First-principles data

GFN1-xTB (tight binding) predicts that Ge₃Si₃C₂ [Pmm2, No. 25] (at 3 GPa) (remark: without LO-TO splitting) has a highest phonon wavenumber at q = 0 (without LO–TO splitting) of 532 1/cm. HSE predicts that YCo₂NiB [P4/mmm, No. 123] (remark: doubtful: a missing or small moment may come from starting with too little spin, or none) has a stiffness matrix element C33 of 357.4 GPa and a stiffness matrix element C44 of 53.52 GPa. r2SCAN-L gives Mo₃Nb [Cmcm, No. 63] (on the lattice of Ta3Nb) an electronic density of states near the Fermi level (within about 0.2 eV) of 0.529 states/eV per atom. TPSS predicts that CaPtSiN [P4/nmm, No. 129] has a formation enthalpy of -1.05 eV atom⁻¹. mBJ predicts that Tl₂NbIO₆ [R3m, No. 160] (remark: doubtful) has a conduction-band effective mass of 2.82 m₀. r2SCAN+rVV10 gives Cs₂PbBr₄ [C2/m, No. 12] (+1% biaxial strain in the (010) plane) an atomic volume of 39.2 Å³ per atom. When Te (P3121) at ambient pressure is measured, the density is 6.1 g/cm³. When Te (hexagonal, P3121) at ambient pressure is measured, a = 4.45, c = 5.92 Å. r²SCAN gives Te [P3121] (at 1.5 GPa) a lattice parameter a of 4.409 Å, a c of 5.948 Å, a calculated density of 6.348 g/cc, a ⟨d_NN⟩ of 2.859 Å, a minimum first-shell coordination distance d_min of Te of 2.859 Å and a longest Te–X distance (X = first-shell neighbor) of 2.859 Å. r²SCAN predicts that MgAuZn₂ [I-4m2, No. 119] has a minimum optical phonon frequency ω_min at the Γ point (imaginary modes negative) of 98.53 1/cm. MACE-MPA-0 (machine-learned potential) predicts that CsInTe₂ [I-4m2, No. 119] has a Voigt–Reuss–Hill shear modulus of 9.48 GPa, a VRH-averaged elastic modulus E of 24.39 GPa, a stiffness matrix element C11 of 35.67 GPa, a stiffness matrix element C12 of 9.17 GPa, a stiffness matrix element C13 of 13.10 GPa and a stiffness matrix element C33 of 29.37 GPa. optB88-vdW predicts that Li2YRhO4 [P2/m] has a hole conductivity effective mass (directional harmonic mean) of 2.486 m₀. HSE gives Mg₃Zn₄S₇ [R3m, No. 160] a theoretical min. direct gap of 3.449 eV and a hole conductivity effective mass (directional harmonic mean) of 0.621 m₀. r2SCAN-L predicts that TiAu₄ [I4/m, No. 87] (-1.5% uniaxial strain along [100]) has an electronic density of states near the Fermi level (within about 0.2 eV) of 0.713 states/eV per atom, a ΔE vs. the undeformed cell of 0.898 meV/atom and a uniaxial stress σ (positive in tension) of -1.100 GPa. r2SCAN+D3(BJ) predicts that Nb₂O₅ [C2/m, No. 12] (+3% uniaxial strain along [001]) has a ΔE vs. the undeformed cell of 0.434 meV/atom and a uniaxial stress σ (positive in tension) of 0.271 GPa. As measured, unstrained ZnS (β, F-43m) has a band gap of 3.6 eV (0 K). CAM-B3LYP gives ZnS [P6₃mc, No. 186] (+1% uniaxial strain along [1-100], other dimensions held) a theoretical min. direct gap of 5.926 eV. AM05 gives InGeSb2 [R-3m] a minimum optical phonon frequency ω_min at the Γ point (imaginary modes negative) of 91.01 1/cm. GGA-PBEsol gives CsNaCd2P2 [P-3m1] (remark: without LO-TO splitting) a highest phonon wavenumber at q = 0 (without LO–TO splitting) of 272 1/cm. DFT-LDA predicts that Fe₅In [P-3m1, No. 164] has an electronic density of states near the Fermi level (within about 0.2 eV) of 0.731 states/eV per atom, an electron spin polarization in an energy window around E_F of -26.69 % and a largest local spin magnetic moment μ_spin of 2.470 μ_B. WC gives TiCrRu₅Ir [Amm2, No. 38] (at 4 GPa) a theoretical energy gap of 0.00 eV. HSE predicts that Al₄P₃N [Pm-3m, No. 221] has a bulk modulus B_0 of 133 GPa. HSE predicts that Ga4AlAs2Sb3 [Cm] has a theoretical energy gap of 1.03 eV. GGA-PBEsol gives TaPd₂ [I4/mmm, No. 139] a c-axis resistivity–mean free path product of 13.93 10⁻¹⁶ Ω m². optB88-vdW predicts that NaLi₂AgI₄ [I-42m, No. 121] (-1.5% uniaxial strain along [110]) has a theoretical min. direct gap of 2.986 eV. vdW-DF3-opt1 gives AuAlS₂ [Pccm, No. 49] an atomic volume of 21.7 Å³ per atom. r²SCAN predicts that YLuO3 [Pnma] (+1.5% biaxial strain in the (001) plane) has a mean high-frequency relative permittivity of 4.125 and a zero-frequency electronic refractive index (directional average) of 2.031.